DFT results

Cu11Mg2BeInSn5Te20 (space group I-4), interstitial H
functional: r2SCAN+rVV10
binding energy of one added H atom: -1.12 eV
volume that one added H atom takes up: 14.7 Å³

triclinic InMo₃O₆ (space group P1)
functional: r²SCAN
largest atomic moment: 0.50 μB
magnetisation: 0.00 T
lead of parallel spins over the best other order: -1.9 meV per magnetic atom

hexagonal Hf₂In (space group P6₃/mmc)
functional: RPA on RPBE's orbitals, for r2SCAN's lowest face
surface energy by the RPA: 1.52 J/m²

pyrochlore La₂Hf₂O₇ (space group Fd3̄m)
functional: PBEsol, with faces that a learned potential relaxed and DFT didn't
formation energy of a 5 nm particle, from slabs that a learned potential relaxed and DFT didn't: -3.425 eV per atom

triclinic CeTi₁₄Sn₄TcO₄₀ (space group P1̄)
functional: r²SCAN
bulk modulus: 194 GPa

cubic Sb₂O₃ (space group Fd3̄m), F dopant on an O site
functional: derived from HSE06, and from the study of a defect (r2SCAN+rVV10, against HSE06's band edges)
formation energy of the ionised donor at the conduction-band bottom: 2.12 eV

triclinic LiPt₁₄TcO₁₆ (space group P1̄)
functional: HSE
calculated band gap: 0.86 eV

cubic Na₃BaMo₄O₁₂ (space group Im3̄)
functional: r²SCAN
shear modulus: 109 GPa
Young's modulus: 262 GPa

hexagonal YIr₃Sn₂ (space group P6mm), interstitial He atom
functional: r²SCAN
binding energy of one added He atom: -0.81 eV
volume that one added He atom takes up: 4.0 Å³
change of the cell's net moment with one He atom added: 0.00 μB

monoclinic Co₂V₂O₇ (space group P2₁/c)
functional: r2SCAN+U
calculated least direct gap: 2.57 eV

orthorhombic KNiAlH₆ (space group Imma)
functional: r²SCAN
density: 2.51 g/cm³
energy above competing phases: 83 meV/atom
cohesive energy: 2.74 eV/atom

FeB-type TiSi (space group Pnma)
functional: r²SCAN
bulk modulus: 155 GPa